Calculated properties

Task: estimate the HSE06 on r2SCAN geometries result for an O atom (bonded to 2 Ga and 1 Zn; to 3 Ga and 1 Zn without the defect; 2.70 Å from the defect) at an O vacancy (charge +2; the missing O was bonded to 2 Ga and 1 Zn; nearest metals Zn at 2.0 Å, Ga at 2.4 Å, Ga at 3.0 Å, Zn at 3.5 Å and In at 3.6 Å) in amorphous 1:4:1 indium-gallium-zinc oxide (remark: such values missed their lab check; a learned potential made the glass).
Answer: electric quadrupole coupling constant C_Q of the O-17 nucleus 4.95 MHz

Task: estimate the r2SCAN ΔSCF on r2SCAN+rVV10 geometries result for a C atom (in C8H13Pt; bonded to H, 2 C and Pt; one of 4 alike) of the adsorbed product of the step Pt(MeCp)Me3 → Pt(MeCp)Me2* + Me* on bare Rh(111) surface (coverage 1.01 per nm²) (remark: not checked against measurements; the product may have lower forms; a charge-transfer final state, so the main line may lie higher).
Answer: core-level C 1s binding-energy shift (relative to C bonded to H, 2 C and Pt in gaseous Pt(MeCp)Me3, C-C 1.43 Å, C-Pt 2.33 Å, after adding the adsorbate-free surface's work function) -0.63 eV and final-state (screening) part of the C 1s shift (relative to C bonded to H, 2 C and Pt in gaseous Pt(MeCp)Me3, C-C 1.43 Å, C-Pt 2.33 Å, after adding the adsorbate-free surface's work function) -2.06 eV